crystal & case & functional & remark & σn at ε = 21% [GPa] & σn at ε = 24% [GPa] & σn at ε = 27% [GPa] \\
\hline
Σ99 (771)[1-10] symmetric tilt grain boundary in fcc Cu & tension along z (GB normal) at 0 K, εxx = εyy = 0, 66-site bicrystal, min. width 2.5 Å, inter-GB distance 12 Å, ENCUT = 450 eV, εzz referred to the pure bicrystal length, σzz > 0 for tension & RPBE & a lower structure of the boundary exists; not fully relaxed; a rearranged structure's, as it has already given way in part & 10.4 & 10.3 & 10.6 \\